Calculated properties

At the r2SCAN+rVV10 level, Zn substituting for Al at the coincidence interface of Al-terminated θ-CuAl2(001) with two sheets of graphene (solute substituted into the most highly compressed Al site, one per 1.08 nm², 3:20 surface cells matched, rotation angle 15°, graphene strains 3.5% and -0.4%) (remark: not checked against measurements; an idealized interface, with no sites tried inside the graphene) shows an energy of the segregated solute minus that of the solute on a substitutional site in bulk CuAl2 of -0.04 eV.
At the r²SCAN level, P-for-Cu substitution at the metastable form of the commensurate interface of Al-terminated θ-phase CuAl2(001) with Ta-terminated WC-structured TaN(0001) (solute coverage 1 atom per 1.08 nm², 3:15 coincidence cell, 15° rotation, TaN strained 0.1% and -3.7%) (remark: not checked against measurements; an idealized interface, with no sites tried inside the TaN; the clean interface may be only metastable) shows a min E_seg vs. substitutional solute in bulk CuAl2 (E_seg < 0: segregation favored) of -1.71 eV.
At the GGA-PBEsol level, Sn on the Al site at the (112)[1-10] symmetric tilt grain boundary in θ-CuAl2 (Γ = 1/0.83 atoms/nm²) (remark: not checked against measurements) shows a min E_seg vs. substitutional solute in bulk CuAl2 (E_seg < 0: segregation favored) of -0.22 eV.
At the GGA-PBEsol level, substitutional Ti on the Cu site at the coincidence-site interface of Al-terminated θ-CuAl2(001) and O-terminated α-quartz SiO2(0001) (solute coverage 1 atom per 1.08 nm², 3:5 coincidence cell, 15° rotation, SiO2 strained 3.5% and -0.4%) (remark: not checked against measurements; an idealized interface, with no sites tried inside the SiO2; the partner has distorted) shows a min E_seg vs. substitutional solute in bulk CuAl2 (E_seg < 0: segregation favored) of -0.83 eV.
At the r²SCAN level, Mn substituted at Cu sites of the θ-CuAl2(001)/TiN(001) coincidence interface, Al-terminated on the θ-CuAl2 side (solute coverage 1 atom per 0.72 nm², 1:4 coincidence cell, 0° rotation, TiN strained 0.3% and 0.3%) (remark: not checked against measurements; an idealized interface, with no sites tried inside the TiN) shows a min E_seg vs. substitutional solute in bulk CuAl2 (E_seg < 0: segregation favored) of -0.40 eV.